Simulation summary

Formula  Symmetry  Case  Theory  Remark  Result
bare tungsten(110)  -  reaction Hf(NEtMe)4 → C12H31HfN4* + H* (by C-H scission; Hf(NEtMe)4 = tetrakis(ethylmethylamido)hafnium) at a full inhibitor layer of butanethiol (bound by BuSH → C4H9* + S* + ½ H2; 2.7 per nm²), less one molecule per cell,, 1.48 nm² of surface per supercell  optB88-vdW//r2SCAN+rVV10  not checked against measurements  transition-state energy (relative to the separated reactants) -0.89 eV; activation barrier (from the adsorbed state) 0.51 eV; shift of the transition-state energy by the inhibitor (inhibited less uninhibited surface, each at its best site) 1.83 eV
gas-phase ion-pair formation e⁻ + ZnMe(NEtMe) → ZnMe⁻ + NEtMe⁺ (rearranged) + e⁻  -  -  B2GP-PLYP-D3(BJ)//ωB97X-D3(BJ)  not checked against measurements  thermochemical threshold energy at 0 K 7.43 eV
an O vacancy in amorphous In-Ga-Zn oxide (In:Ga:Zn = 3:1:1)  -  168-atom sample no. 5  HISS + transition-state theory with r2SCAN prefactors  a learned potential made the glass; not checked against measurements; corrected for the glass's own relaxation  log10 of the defect's diffusivity in cm²/s (at 100 °C, Fermi level at the conduction band minimum, with trapping at charge 0) -20.0; log10 of the defect's diffusivity in cm²/s (at 200 °C, Fermi level at the conduction band minimum, with trapping at charge 0) -15.8; log10 of the defect's diffusivity in cm²/s (at 300 °C, Fermi level at the conduction band minimum, with trapping at charge 0) -13.1; log10 of the defect's diffusivity in cm²/s (at 400 °C, Fermi level at the conduction band minimum, with trapping at charge 0) -11.2
ZrO2:Sc (Pca2₁, 6.25% cation-site substitution, 1.56% of O sites vacant for charge balance)  -  epitaxially strained to the (001) plane of the polar phase at +1% biaxial strain, in its own lowest-energy orientation, single Zr30Sc2O63 SQS  r²SCAN  not checked against measurements  shortest edge of the pseudocubic cell 5.049 Å; middle edge of the pseudocubic cell 5.121 Å; longest edge of the pseudocubic cell 5.329 Å
CH(SiI)CHCHCHCH ring adsorbed on Ni/Si-terminated NiSi(111)  -  -  RPBE//rev-vdW-DF2  the same calculation in rev-vdW-DF2 missed its lab check  formation energy (against HI(g), SiH4(g), CH4(g) and H2(g)) 5.44 eV
silicon-rich hydrogenated amorphous silicon nitride (SiN:H) with 13% H (modelled as Si52N56H16)  -  reaction Si-Si + H2O → Si-OH + H-Si of one molecule with one Si-Si bond, at one 2.34 Å bond picked as typical, with the attacked Si bonded to 3 N and 1 Si, and the leaving Si to 2 N and 2 Si at angles of 98°, 118° and 121° to the bond  r2SCAN+rVV10  this method missed its lab check on reaction energies; the glass is a bond-switching model  free energy of reaction (each gas at 1 bar, 25 °C) 0.70 eV; free energy of reaction (each gas at 1 bar, 400 °C) 1.34 eV; free energy of reaction (each gas at 1 bar, 900 °C) 2.15 eV
wurtzite GaN with 33.3% La on the cation sublattice  -  (0001) film, biaxial strain ε = 0%, one quasi-random cation arrangement in a Ga32La16N48 cell  r2SCAN+rVV10  -  mean Born effective charge of Ga (perpendicular to c) 2.72 e; mean Born effective charge of Ga (along c) 2.81 e; mean Born effective charge of La (perpendicular to c) 3.90 e; mean Born effective charge of La (along c) 4.02 e; mean Born effective charge of N (perpendicular to c) -3.12 e; mean Born effective charge of N (along c) -3.21 e
W5 cluster adsorbed on clean ZrN(100)  -  best structure from the search, no reaction with the substrate  r2SCAN+rVV10  this method missed its lab check; the program warned about an electronic state  binding energy per atom against isolated adatoms (positive if bound) 1.96 eV; energy to detach one atom as an isolated adatom 2.47 eV; energy per atom relative to the bulk metal 2.31 eV; binding energy per atom against free atoms (positive if bound) 6.04 eV; energy to split into adsorbed clusters of 3 and 2 atoms 3.97 eV
CsCl-type NiAl(110) / about 10 Å of melt-quenched Ti3SiN4 / CsCl-type NiAl(110) junction  -  lowest-energy structure of 3 small-cell samples, stack written from bottom to top, close-packed directions parallel  PBEsol + Landauer transport  the same calculation in r2SCAN missed its lab check on sharp joins of pure metals; a learned potential made the glass; its magnetic state is unsure  specific resistance of one spin channel alone (spin up) 9.93 fΩ m²; specific resistance of one spin channel alone (spin down) 9.93 fΩ m²
wurtzite GaN  P63mc  Sb on Ga's site, neutral, 1e20 defects/cm³, averaged over directions  HSE06 (partly with r2SCAN force constants) + T-matrix and Boltzmann transport  the same calculation in r2SCAN missed its lab check  lattice thermal conductivity at 200 K 129 W/(m K); lattice thermal conductivity at 400 K 74.1 W/(m K); lattice thermal conductivity at 600 K 55.0 W/(m K)
LaPdP  P63/mmc  cell and coordinates from the r²SCAN meta-GGA  PBEsol + Boltzmann transport with a constant mean free path  not checked against measurements  transverse orbital magnetoresistance Δρ/ρ (averaged over three axes, with field times mean free path at 100 T nm) 0.92 %; transverse orbital magnetoresistance Δρ/ρ (averaged over three axes, with field times mean free path at 1000 T nm) 65 %; longitudinal orbital magnetoresistance Δρ/ρ (averaged over three axes, with field times mean free path at 100 T nm) 0.031 %; longitudinal orbital magnetoresistance Δρ/ρ (averaged over three axes, with field times mean free path at 1000 T nm) 0.94 %
RuO4 on amorphous Si2N2O with 1.7 NH2/nm², 3.4 OH/nm² and 3.4 NH/nm²  -  molecular adsorption, coverage 0.85 nm⁻²  r2SCAN+rVV10  the gap nearly closes, so it's sensitive to the cell and method; one small patch, and a learned potential made the glass; the surface is metastable, as it has a lower form; at best metastable, as a reacted form is lower in r2SCAN+rVV10  net Bader charge on the adsorbate -0.08 e; vacuum level shift on adsorption 0.20 eV
low-density amorphous InGaZnO4 (4.75 g/cm³)  -  In atom (with a share of the trapped electrons; neighbours O at 2.20, 2.21 and 2.22 Å; nearest metal In at 2.81 Å; 2.24 Å from the defect) at an O vacancy (charge 0; the missing O was bonded to 3 In and 1 Ga; nearest metals In at 2.0 Å, Ga at 2.0 Å, In at 2.2 Å, In at 2.5 Å and Zn at 3.5 Å)  HSE06 ΔSCF on r2SCAN geometries  not checked against measurements; a learned potential made the glass  core-level In 3d binding-energy shift (relative to its element's mean in the defect-free film) 0.18 eV
WC  P-6m2  Mn diffusion via vacancies, substitutional on the W site, paired with V_W  optB86b-vdW on r2SCAN geometries  not checked against measurements  solute-vacancy binding energy (positive if they attract) 0.11 eV
[Ni(H2O)6]²⁺ + HO2⁻ = [Ni(HO2)(H2O)5]⁺ + H2O (aqueous)  -  ligand, in any protonation state: peroxide  PBE0-D3(BJ)/SMD//B3LYP-D4 with 12 explicit outer waters  the same calculation in ωB97M-V/SMD missed its lab check; the method's mean absolute error on like measurements is 2.2 log units  log10 of the binding constant at 25 °C 5.6
CH3CH2OH(ads) → CH3CH2O(ads) + H(ads) on Ru(0001) at a PhEt precoverage of 1.3 nm⁻²  -  1.59 nm² cell, PhEt: ethylbenzene  optB88-vdW//rev-vdW-DF2  the same calculation in rev-vdW-DF2 missed its lab check on clean surfaces' barriers; any barrier to entering the layer is left out  energy of the transition state relative to the gas-phase reactant -0.04 eV
MoBr3* → MoBr2* + Br* on the Si-terminated tetragonal MoSi2(112) surface  -  -  RPBE//rev-vdW-DF2  this method puts whole depositions too far uphill  reaction energy (each species adsorbed separately) -0.57 eV
Al3Ti  I4/mmm  (110) surface, outer planes as cut: AlTi/Al2/AlTi/Al2 at depths of 0.0/1.4/2.7/4.1 Å, axes: 3.8 × 3.8 × 8.6 Å  RPBE//rev-vdW-DF2  not checked against measurements  surface energy (at mid-range chemical potentials) 2.1 J/m²
TS1 (aqueous Ge–Si cleavage by OH⁻, Ge(OH)3-SiH3 cluster model of SiGe)  -  3 further explicit waters, etchant at 1 mol/L, associative path; at this point: Ge-O forms  B3LYP-D4/C-PCM  -  Ge-Si distance (bond to the leaving group) 2.379 Å; magnitude of the imaginary frequency 72 cm-1; Ge-O distance (forming bond) 2.743 Å; angle between the forming bond and the bond to the leaving group 73 degrees
clean (111) surface of rhodium  -  O atom (in CO; bonded to C) of the adsorbed product of the step CoCp(CO)2 → Co(C5H5)(CO)* + CO*, adsorbed at a surface density of 1.01 × 10¹⁴ per cm²  PBEsol ΔSCF on r2SCAN+rVV10 geometries  not checked against measurements; the product may have lower forms  core-level O 1s binding-energy shift (relative to O bonded to C in gaseous CoCp(CO)2, after adding the adsorbate-free surface's work function) -3.29 eV
amorphous ternary oxide containing indium and zinc in a mole ratio of 2 to 1  -  O atom (bonded to 3 In; 3.79 Å from the defect) at interstitial H (charge -1; as a hydroxyl; nearest metals Zn at 2.3 Å, Zn at 2.5 Å, In at 2.7 Å, In at 2.9 Å and In at 2.9 Å)  r²SCAN  not checked against measurements; a learned potential made the glass; it may ionize in a larger cell; metals trap two of the electrons, and in HSE06 such forms are almost never as stable as charge +1; includes a lasting rearrangement of the glass; without the cell's charged background, about 0.2 eV higher per unit of positive charge; with the core hole its sign may differ  initial-state O 1s binding-energy shift (relative to its element's mean in the defect-free film) -0.15 eV; initial-state O 1s binding-energy shift (relative to the same atom without the defect) 0.18 eV
bare, unpassivated (-111) surface of the monoclinic polymorph of ZrO2  -  surface Zr atom (bonded to 6 O, and to N of the adsorbate; 1.3 Å below the adsorbate-free surface's top heavy atom) beside intact adsorbed pyridine, adsorbed at a surface density of 0.75 × 10¹⁴ per cm²  r2SCAN ΔSCF on r2SCAN+rVV10 geometries  its lab check passed, but had no case like this; less sure for a transition metal in a compound  core-level Zr 3d5/2 binding-energy shift (relative to the substrate's own line) -0.01 eV; initial-state part of the Zr 3d5/2 shift (relative to the substrate's own line) -0.05 eV; final-state (screening) part of the Zr 3d5/2 shift (relative to the substrate's own line) 0.04 eV
a free-standing (110) film of 6 cation layers cut from tetragonal (P42/nmc) Hf0.5Zr0.5O2  -  indexed on a 3.6 × 3.6 × 5.2 Å cell, Hf and Zr in alternate planes, with 3 H2O taken up on each face per 26 Å² cell  one-shot HSE06 on r2SCAN+rVV10 orbitals and geometries  not checked against measurements; some molecules are loosely bound and turn easily; sensitive to the arrangement of H; the k-mesh can miss a band edge  ionisation energy (face with the higher vacuum level) 7.02 eV; ionisation energy (face with the lower vacuum level) 6.70 eV; electron affinity (face with the higher vacuum level) 0.91 eV; electron affinity (face with the lower vacuum level) 0.59 eV; computed band gap (counting any surface states) 6.1 eV
N in place of one Si atom 1.4 Å below the Si-terminated NiSi2(111) surface  -  N relaxes off the site  rev-vdW-DF2  metastable, as a structure with a displaced host atom lies lower  height of N above the clean surface's top atoms -2.06 Å; displacement of N from the lattice site 1.20 Å; distance from N to the nearest Si 1.73 Å; distance from N to the nearest Ni 2.05 Å; Bader charge of N -1.80 e; largest displacement of a host atom 0.79 Å
C3H5N2⁺ dissolved in water  -  singlet, protonated at ring N ×2; ligand, in any protonation state: imidazole  B3LYP-D4/C-PCM with 12 explicit outer waters  -  mean number of hydrogen bonds donated to the outer waters 2; mean number of hydrogen bonds accepted from the outer waters 0.0
neutral Ru atom interacting with a neutral I atom in vacuum  -  lowest-energy state found, zero impact parameter, as a function of c.m. collision energy  scalar-relativistic Hartree-Fock  not checked against measurements  distance of closest approach (at 1 eV) 2.108 Å; distance of closest approach (at 3 eV) 1.992 Å; distance of closest approach (at 10 eV) 1.780 Å; distance of closest approach (at 30 eV) 1.536 Å; distance of closest approach (at 100 eV) 1.246 Å; distance of closest approach (at 300 eV) 0.979 Å
wet-etch step in which H2SO4 in water breaks the Ti-O bond of the TiO2 cluster model Ti(OH)3-OTi(OH)3  -  pathway with the new ligand coordinating to the metal first, 3 additional explicit waters, preformed etchant complex at 1 mol/L  PBE0-D3(BJ)/SMD//B3LYP-D4  this method missed its lab check; in ωB97M-V/SMD it lies below a neighboring minimum, so is no barrier from that side; includes the metal's uptake of water; the metal may hold too few waters; forms with a further bridge, which can be much lower, were left out  Gibbs energy of the second transition state relative to the separated reactants (Ti-O breaks, 25 °C) -8.4 kJ/mol
single gas-phase pair of neutral V atoms  -  lowest-energy state found, zero impact parameter, as a function of c.m. collision energy  scalar-relativistic ωB97M-V  not checked against measurements  distance of closest approach (at 1 eV) 1.490 Å; distance of closest approach (at 3 eV) 1.395 Å; distance of closest approach (at 10 eV) 1.258 Å; distance of closest approach (at 30 eV) 1.092 Å; distance of closest approach (at 100 eV) 0.879 Å; distance of closest approach (at 300 eV) 0.689 Å
a-Si3N4 surface bearing 4.3 NH2 groups and 4.3 NH groups per nm²  -  reaction [C2H4S2]H* + HfCl4 → [C2H4S2]HfCl3* + HCl at a full inhibitor layer of 1,2-ethanedithiol (bound by ethanedithiol + NH2* → C2H5S2* + NH3; 3.4 per nm²), less one molecule per cell,, 1.16 nm² periodic slab, gas held at 10 Pa  transition-state theory on rev-vdW-DF2//r2SCAN+rVV10  not checked against measurements; its edge-sharing tetrahedra may be unusually reactive; one patch of a glass that a learned potential made; the reference layer relaxed to a lower form; the slab has a lower form; with estimated vibrations  Arrhenius activation energy of desorption of the gaseous product (250 °C) 0.43 eV; log10 of the rate constant of desorption of the gaseous product in s⁻¹ (250 °C) 11.7
conversion of CH3C(O)OOH and GeH2(OH)(SiH3) to CH3COOH and GeH2(OH)(OSiH3) in an aqueous medium  -  1 mol dm⁻³ in pure water, undissociated forms, no explicit solvent  LC-ωPBE-D3(BJ)/SMD//B3LYP-D4  checked against only a few measurements  Gibbs energy of reaction at 25 °C -448.9 kJ/mol
rutile TiO2  P42/mnm  Ti vacancy (V_Ti), charge -1, spin 1/2, about C1 symmetry, nucleus: O with 1 O at 1.30 Å and 2 Ti at 2.14 to 2.37 Å, 1.3 Å from the atom with the most spin  PBEsol on HSE06 geometries  this charge is never the stable one; the state is in doubt  isotropic ¹⁷O hyperfine coupling a -16.9 MHz; axial ¹⁷O hyperfine coupling b (A∥ = a + 2b) -64.3 MHz; quadrupole coupling eQVzz/h of ¹⁷O -13.1 MHz; net spin on the atom (in its Voronoi cell) 0.383 electrons
amorphous In-Ga-Zn oxide (In:Ga:Zn = 10:1:1)  -  O atom (neighbours Zn at 1.92 Å (which has 4 O), In at 2.07 Å (6 O), In at 2.11 Å (6 O)), defect-free, quenched sample 3  r²SCAN  not checked against measurements; a learned potential made the glass  initial-state O 1s binding-energy shift (relative to its element's mean in the defect-free film) -0.51 eV